{"compound": "Ba2AuGaN", "space_group": "No. 11", "method": "r2SCAN+rVV10", "formation energy [eV per atom]": -0.69}
{"compound": "CrMnRu4", "space_group": "No. 38", "method": "r2SCAN", "formation energy [eV per atom]": 0.04}
{"compound": "Cs2Ru(NO)Cl5·2H2O", "space_group": "No. 14", "method": "r2SCAN", "formation energy [eV per atom]": -1.24}
{"compound": "Ca2NpVO6", "space_group": "P21/c", "method": "r2SCAN", "formation energy [eV per atom]": -3.18}
{"compound": "CsTlAg2Cl4", "space_group": "No. 23", "method": "r2SCAN+rVV10", "formation energy [eV per atom]": -1.18}
{"compound": "TaCo", "space_group": "R-3m", "method": "r2SCAN", "formation energy [eV per atom]": -0.14}
{"compound": "Ag2IrO4", "space_group": "C2/m", "method": "r2SCAN", "formation energy [eV per atom]": -0.50}
{"compound": "Rb3P", "space_group": "No. 194", "method": "r2SCAN+rVV10", "formation energy [eV per atom]": -0.30}
{"compound": "LaAsO4", "space_group": "No. 141", "method": "r2SCAN", "formation energy [eV per atom]": -2.59, "lab value": "LaAsO4 (P21/c): formation enthalpy -1556.9 kJ/mol (298 K)"}
{"compound": "Mg14MnAl", "space_group": "No. 38", "method": "r2SCAN", "formation energy [eV per atom]": 0.02}
{"compound": "Pd2ZnAl", "space_group": "No. 225", "method": "r2SCAN", "formation energy [eV per atom]": -0.75}
{"compound": "Cs4IrO4", "space_group": "No. 87", "method": "r2SCAN+rVV10", "formation energy [eV per atom]": -1.39}